First-principles data

## rhombohedral PbSnSTe (R3m, rhombohedral), neutral missing S atom (VS), supercell size: 28 atoms
PBE results
mean outward NN displacement Δr around the defect: -0.044 Å
maximum atomic displacement in the host lattice: 0.102 Å

## tetragonal FeGa2Se4 (P-42m, tetragonal), neutral missing Ga atom (VGa), supercell size: 28 atoms
PBE results
mean outward NN displacement Δr around the defect: -0.114 Å
maximum atomic displacement in the host lattice: 0.197 Å

## rhombohedral CdMnSSe (R3m, rhombohedral), neutral missing Se atom (VSe), supercell size: 32 atoms
PBEsol results
mean outward NN displacement Δr around the defect: -0.206 Å
maximum atomic displacement in the host lattice: 0.524 Å

## InLiO (Cmmm), neutral O vacancy, under -0.8% of biaxial strain in the (110) plane (on the ordered crystal's own axes), 24-atom cell
LDA results
mean outward NN displacement Δr around the defect: 0.152 Å
maximum atomic displacement in the host lattice: 0.209 Å